Compound, System, Theory, Remark, Result
MoO2Br2 adsorbed on Mo(110) with a precoverage of 3.6 C2H5 nm⁻², supercell area of 1.12 nm², rev-vdW-DF2, "the layer rearranges into a higher form than its reference, and a lower one may exist", work-function difference between the surface with and without the adsorbate 0.98 eV
MoCl5 on clean Ti(0001), "adsorbed as the whole molecule, 0.84 per square nanometre", r²SCAN+rVV10, "the slab's magnetism is unchecked; the slab's magnetism is probably much exaggerated; at best metastable, as a reacted form is lower in r2SCAN+rVV10", ΔΦ_ads 0.98 eV; adsorbate spin magnetic moment from Hirshfeld partitioning (absolute value) 0.16 Bohr magnetons